Task: estimate the hybrid DFT (HSE06) result for Cd3AsI2Cl (Pm, #6).
Answer: assured p-type complexity factor at the HSE06 level 2.4, assured valence-band density of states effective mass at the HSE06 level 0.84 m_0, Nv*K* (electrons, HSE06) 1, HSE06 electron effective mass along the lightest direction 0.16 m_0, HSE06 electron effective mass along the heaviest direction 0.22 m_0 and smallest HSE06 direct gap between the first and second conduction bands near the band edge 1.01 eV

Task: estimate the hybrid DFT (HSE06) result for Ba2PrInSe5 (Cmc2_1, #36) (remark: without spin-orbit coupling).
Answer: assured p-type complexity factor at the HSE06 level 1.4, assured valence-band density of states effective mass at the HSE06 level 1.11 m_0, Nv*K* (electrons, HSE06) 1, HSE06 electron effective mass along the lightest direction 0.17 m_0, HSE06 electron effective mass along the heaviest direction 0.49 m_0 and smallest HSE06 direct gap between the first and second conduction bands near the band edge 0.50 eV